vdW-DF-C09 run on lutetium copper oxide LuCuO2 (R-3m, #166) finished: ΔH_f = -2.49 eV atom⁻¹
r2SCAN run on tungsten antimonide WSb2 (Pnnm, #58) finished: ΔH_f = 0.40 eV atom⁻¹
r2SCAN run on palladium indium tin oxide PdIn2SnO6 (R3, #146) finished: ΔH_f = -1.38 eV atom⁻¹
r2SCAN run on Na2CdSTe (P3m1, #156) finished: ΔH_f = -1.02 eV atom⁻¹
HSE06 run on Pt2CuZn (I4/mmm) (remark: doubtful: it includes the strain energy of another functional's geometry) finished: ΔH_f = -0.48 eV atom⁻¹
vdW-DF-cx run on Ti5NbCu6 (Immm) (remark: doubtful: it includes the strain energy of another functional's geometry) finished: ΔH_f = -0.04 eV atom⁻¹
r2SCAN run on strontium lanthanum tantalum oxide Sr2LaTaO6 (C2/m, #12) finished: ΔH_f = -3.40 eV atom⁻¹
MACE-MPA-0 (machine-learned potential) run on TiSiO4 (Cmmm, #65) finished: ΔH_f = -2.94 eV atom⁻¹
SCAN run on Re-Ni compound ReNi7 (P-6m2, #187) (remark: doubtful: it includes the strain energy of another functional's geometry) finished: ΔH_f = 0.11 eV atom⁻¹
RPA@r²SCAN run on GaAlBP3 (Cm, #8) finished: ΔH_f = -0.47 eV atom⁻¹
PBEsol run on Ti-Ta-Mn compound Ti2TaMn (I4/mmm, #139) finished: ΔH_f = -0.11 eV atom⁻¹
RPA@r²SCAN run on Pt-Al compound PtAl3 (P6_3/mmc, #194) finished: ΔH_f = -0.50 eV atom⁻¹
r2SCAN run on barium nickel nitride Ba2NiN2 (I4/mmm, #139) (remark: doubtful) finished: ΔH_f = -0.65 eV atom⁻¹
r2SCAN run on Sc-Cu-Ni-In compound ScCu2Ni2In (P-4m2, #115) finished: ΔH_f = -0.34 eV atom⁻¹
LDA run on magnesium zinc tin oxide MgZnSn2O6 (R3, #146) (remark: doubtful: it includes the strain energy of another functional's geometry) finished: ΔH_f = -2.00 eV atom⁻¹
MS-PBEl run on Zn2SnSiAs4 (Ama2, #40) (remark: doubtful: it includes the strain energy of another functional's geometry) finished: ΔH_f = -0.12 eV atom⁻¹
r2SCAN run on Ta-W-Re compound TaW5Re (Fmm2, #42) finished: ΔH_f = 0.00 eV atom⁻¹
r2SCAN run on Mo2Co3Al (P4/mmm) finished: ΔH_f = -0.07 eV atom⁻¹
PBEsol run on cesium rubidium potassium antimonide Cs4RbKSb2 (P-62m, #189) finished: ΔH_f = -0.41 eV atom⁻¹
r2SCAN run on RhCu6 (R-3m) finished: ΔH_f = 0.04 eV atom⁻¹
RPA@PBEsol run on vanadium cobalt germanide VCoGe (I4mm, #107) (remark: doubtful: it includes the strain energy of another functional's geometry) finished: ΔH_f = -0.11 eV atom⁻¹
vdW-DF2 run on Ca-Co-Pd-Zn compound Ca2CoPdZn (Imm2, #44) (remark: doubtful: it includes the strain energy of another functional's geometry) finished: ΔH_f = -0.43 eV atom⁻¹
LDA run on zirconium tantalum cobalt silicide ZrTaCoSi2 (I-4m2, #119) (remark: doubtful: it includes the strain energy of another functional's geometry) finished: ΔH_f = -0.47 eV atom⁻¹
PBEsol run on KH3Cu2S2O10 (C2/m, #12) finished: ΔH_f = -1.30 eV atom⁻¹
AM05 run on zirconium palladium germanide ZrPdGe (Pnma, #62) finished: ΔH_f = -0.97 eV atom⁻¹
OFR2 run on molybdenum platinum silicide MoPt3Si5 (P3m1, #156) (remark: doubtful: it includes the strain energy of another functional's geometry) finished: ΔH_f = -0.31 eV atom⁻¹
r²SCAN+rVV10 run on Sc4SSeTe4 (R3m, #160) finished: ΔH_f = -1.58 eV atom⁻¹
SevenNet-0 (machine-learned potential) run on Al6S2OSe6 (Imm2, #44) finished: ΔH_f = -1.09 eV atom⁻¹
PBEsol run on CuCN2 (P6_3/mmc, #194) finished: ΔH_f = 0.36 eV atom⁻¹
r2SCAN run on iron palladium antimonide FePd6Sb (P4/mmm, #123) (remark: doubtful: it includes the strain energy of another functional's geometry) finished: ΔH_f = -0.26 eV atom⁻¹
MACE-MPA-0 (machine-learned potential) run on V-Cu compound V2Cu3 (I4/mmm, #139) finished: ΔH_f = 0.11 eV atom⁻¹
HSE06 run on magnesium chromium cobalt boride MgCrCo2B4 (Pmmm, #47) finished: ΔH_f = -0.04 eV atom⁻¹